First-principles data

With r2SCAN meta-GGA, we obtain for anatase HfO2(110) (I41/amd) (film 4.2 angstroms in thickness) an electron affinity of 2.16 eV. Experimentally, HfO2 (phase not stated) has an electron affinity of 2.5 eV. With vdW-DF-C09, we obtain for tetragonal Rh3TaTi2(110) (P4/mmm) (film 8.2 angstroms in thickness) a WF of 3.89 eV. Calculations on cubic Al8Ag7Ni (Pm-3m) with r2SCAN meta-GGA yield a ΔHf of 0.00 eV/atom. With GGA-PBEsol, we obtain for cubic VTa3(110) (Fm-3m) (film 9.1 angstroms in thickness) a surface energy of 2.53 J m-2.